| Crystal | Case | Functional | Remark | Standard reduction potential vs SHE [V] |
|---|---|---|---|---|
| the aqueous half-reaction [Ni(OH)3(H2O)3] + H⁺ + e⁻ ⇌ [Ni(OH)2(H2O)4] | - | ωB97M-V/C-PCM//B3LYP-D4 with no outer waters | the same calculation in ωB97M-V/SMD missed its lab check | 1.82 |
| the aqueous half-reaction [Cu(OH)(H2O)5]²⁺ + H⁺ + e⁻ ⇌ [Cu(H2O)6]²⁺ | - | LC-ωPBE-D3(BJ)/SMD//B3LYP-D4 with no outer waters | the same calculation in ωB97M-V/SMD missed its lab check; the method's mean absolute error on like measurements is 0.44 V; a ligand is largely a radical, so the oxidation state is only formal | 2.80 |
| aqueous half-reaction [Pd(OH)2(H2O)4]²⁺ + 2 e⁻ ⇌ [Pd(OH)2(H2O)2] + 2 H2O | - | r²SCAN-D4/SMD//B3LYP-D4 with 12 explicit outer waters | the method's mean absolute error on like measurements is 0.30 V; a structure keeps a stray imaginary mode | 1.06 |
| aqueous half-reaction [Sn(C2O4)(OH)2(H2O)2] + 2 H⁺ + 2 e⁻ ⇌ [Sn(C2O4)(H2O)2] + 2 H2O | ligand, in any protonation state: oxalate | ωB97M-V/SMD//B3LYP-D4 with 12 explicit outer waters | the method's mean absolute error on like measurements is 0.19 V | 0.16 |
| 2-electron reduction of aqueous [SbF3(OH)3]⁻ to [SbF3(OH)]⁻ with uptake of 2 H⁺ and loss of 2 H2O | - | DLPNO-CCSD(T)/CBS//B3LYP-D4 plus ωB97M-V/SMD solvation with no outer waters | the same calculation in ωB97M-V/SMD missed its lab check; the method's mean absolute error on like measurements is 0.29 V | 0.48 |
| aqueous half-reaction [SbOCl2(OH)3]²⁻ + 2 H⁺ + 2 e⁻ ⇌ [SbCl2(OH)3]²⁻ + H2O | - | LC-ωPBE-D3(BJ)/SMD//B3LYP-D4 with no outer waters | the same calculation in ωB97M-V/SMD missed its lab check; the method's mean absolute error on like measurements is 0.44 V | 0.88 |
| aqueous half-reaction [MoOF(OH)4]²⁻ + H⁺ + e⁻ ⇌ [MoF(OH)5]²⁻ | - | ωB97M-V/C-PCM//B3LYP-D4 with no outer waters | the same calculation in ωB97M-V/SMD missed its lab check | -0.33 |
| the aqueous half-reaction [MoF2(OH)3(H2O)]⁻ + H⁺ + e⁻ ⇌ [MoF2(OH)2(H2O)2]⁻ | - | r²SCAN-D4/SMD//B3LYP-D4 with 12 explicit outer waters | the method's mean absolute error on like measurements is 0.30 V | -0.33 |
| aqueous half-reaction [TeO2(OH)4]²⁻ + 2 H⁺ + 2 e⁻ ⇌ [TeO2(OH)2]²⁻ + 2 H2O | - | LC-ωPBE-D3(BJ)/SMD//B3LYP-D4 with no outer waters | the same calculation in ωB97M-V/SMD missed its lab check; the method's mean absolute error on like measurements is 0.44 V | 0.85 |
| the aqueous half-reaction [Cu(C3H4N2)(H2O)5]²⁺ + e⁻ ⇌ [Cu(C3H4N2)(H2O)3]⁺ + 2 H2O | ligand, in any protonation state: pyrazole | ωB97M-V/SMD//B3LYP-D4 with no outer waters and a literature proton hydration energy | this method missed its lab check; the method's mean absolute error on like measurements is 0.49 V | 0.76 |
| the aqueous half-reaction [CeO(H2O)6]²⁺ + H2O + H⁺ + e⁻ ⇌ [Ce(OH)(H2O)7]²⁺ | - | ωB97M-V/SMD//B3LYP-D4 with no outer waters | this method missed its lab check; the method's mean absolute error on like measurements is 0.49 V | 1.45 |
| the aqueous half-reaction [SnCl3(OH)2(H2O)]⁻ + 2 H⁺ + 2 e⁻ ⇌ [SnCl3]⁻ + 3 H2O | - | ωB97M-V/SMD//B3LYP-D4 with 12 explicit outer waters plus a DLPNO-CCSD(T) correction found without them | the method's mean absolute error on like measurements is 0.09 V | 0.22 |
| the aqueous half-reaction [Au(OH)3(H2O)] + 2 H⁺ + 2 e⁻ ⇌ [Au(OH)(H2O)] + 2 H2O | - | ωB97M-V/SMD//B3LYP-D4 with 12 explicit outer waters | the method's mean absolute error on like measurements is 0.19 V | 1.25 |
| aqueous half-reaction [MoO3F2(H2O)]²⁻ + H⁺ + e⁻ ⇌ [MoOF2(OH)3]²⁻ | - | PBE0-D3(BJ)/SMD//B3LYP-D4 with no outer waters | the same calculation in ωB97M-V/SMD missed its lab check; the method's mean absolute error on like measurements is 0.38 V | -0.02 |
| the aqueous half-reaction [FeCl4]⁻ + e⁻ ⇌ [FeCl4]²⁻ | - | PBE0-D3(BJ)/SMD//B3LYP-D4 with 12 explicit outer waters | the method's mean absolute error on like measurements is 0.19 V | 0.77 |
| aqueous half-reaction [Fe(CN)5(H2O)]²⁻ + e⁻ ⇌ [Fe(CN)5(H2O)]³⁻ | ligand, in any protonation state: cyanide | ωB97M-V/SMD//B3LYP-D4 with no outer waters and a literature proton hydration energy | this method missed its lab check; the method's mean absolute error on like measurements is 0.49 V; a species may have a lower form | 0.18 |
| the aqueous half-reaction [MoO(OH)2(H2O)3]⁺ + H⁺ + e⁻ ⇌ [Mo(OH)3(H2O)3]⁺ | - | PBE0-D3(BJ)/SMD//B3LYP-D4 with no outer waters | the same calculation in ωB97M-V/SMD missed its lab check; the method's mean absolute error on like measurements is 0.38 V | -0.17 |
| the aqueous half-reaction [CrO2F4]²⁻ + 3 H⁺ + 3 e⁻ ⇌ [CrF4(OH)(H2O)]²⁻ | - | ωB97M-V/SMD//B3LYP-D4 with 12 explicit outer waters | the method's mean absolute error on like measurements is 0.19 V | 2.02 |
| aqueous half-reaction [SeO3(OH)]⁻ + 2 H⁺ + 2 e⁻ ⇌ [SeO2(OH)]⁻ + H2O | - | PBE0-D3(BJ)/SMD//B3LYP-D4 with 12 explicit outer waters | the method's mean absolute error on like measurements is 0.19 V | 0.87 |
| aqueous half-reaction [Ir(OH)4(H2O)2] + e⁻ ⇌ [Ir(OH)4(H2O)2]⁻ | - | ωB97M-V/SMD//B3LYP-D4 with 12 explicit outer waters | the method's mean absolute error on like measurements is 0.19 V | 0.45 |
| aqueous half-reaction [SnCl3(OH)(H2O)2] + 2 e⁻ ⇌ [SnCl3(OH)]²⁻ + 2 H2O | - | r²SCAN-D4/SMD//B3LYP-D4 with no outer waters and a literature proton hydration energy | the same calculation in ωB97M-V/SMD missed its lab check; the method's mean absolute error on like measurements is 0.26 V | -0.08 |
| aqueous half-reaction [VO2Cl(H2O)3] + e⁻ ⇌ [VOCl(OH)2(H2O)]⁻ + H2O | - | LC-ωPBE-D3(BJ)/SMD//B3LYP-D4 with no outer waters and a literature proton hydration energy | the same calculation in ωB97M-V/SMD missed its lab check; the method's mean absolute error on like measurements is 0.44 V | 0.87 |
| the aqueous half-reaction [Fe(C2O4)(H2O)4]⁺ + e⁻ ⇌ [Fe(C2O4)(H2O)4] | ligand, in any protonation state: oxalate | LC-ωPBE-D3(BJ)/SMD//B3LYP-D4 with no outer waters and a literature proton hydration energy | the same calculation in ωB97M-V/SMD missed its lab check; the method's mean absolute error on like measurements is 0.44 V | 1.19 |
| aqueous half-reaction [MoO2F3(H2O)]⁻ + e⁻ ⇌ [MoOF3(OH)2]²⁻ | - | ωB97M-V/SMD//B3LYP-D4 with 12 explicit outer waters | the method's mean absolute error on like measurements is 0.19 V | -0.06 |